DFT results

Calculations on substitutional copper on the yttrium site in C-type O₃Y₂ (charge -1, spin 1/2, on the Y site with 6 O at a mean 2.28 Å, about C1 symmetry, nucleus: Y with 6 O at 2.24 to 2.32 Å, 3.29 Å from the atom with the most spin) with PBEsol on HSE06 geometries (remark: hardly checked against measurements for such a metal; the isotropic part lacks core polarization) yield an A_iso(⁸⁹Y) of 1.62 MHz and an A_dip(⁸⁹Y) (A∥ = A_iso + 2A_dip) of -0.23 MHz.